First-principles data

Formula	Space group	System	Method	Average nearest-neighbor distance around Ba (CN = 8) [Å]
LiBaSrCuO4	No. 47	-	HSE06	2.716
BaSr3O8	Imm2	-	PBEsol	2.629
ordered Ba0.5Sr0.5O2	No. 47	1 + 1 superlattice	r2SCAN	2.664